First-principles data

At the r2SCAN meta-GGA level, Fe₂Pd (space group P-3m1) (constrained to the Fe₂Ni lattice) shows a magnetization M of 2.06 Bohr magnetons per atom.